First-principles data

| formula | space group | system | theory | result |
|---|---|---|---|---|
| Lu4CoSn8 | Pmm2 | - | r2SCAN | lattice parameter a 4.340 Å; b lattice parameter 4.354 Å; c 16.44 Å; ρ 9.131 g/cm3; average distance from each atom to its closest neighbor 2.879 Å; distance from tin to the closest atom in its first coordination shell 2.416 Å |
| δ-molybdenum mononitride | P63mc | (0001) in-plane biaxial strain of -1.5%, no out-of-plane cell relaxation | PET-OMAD-S (machine-learned potential) | energy relative to the unstrained structure 10.13 meV/atom; average in-plane normal stress (+ tensile, − compressive) -11.48 GPa |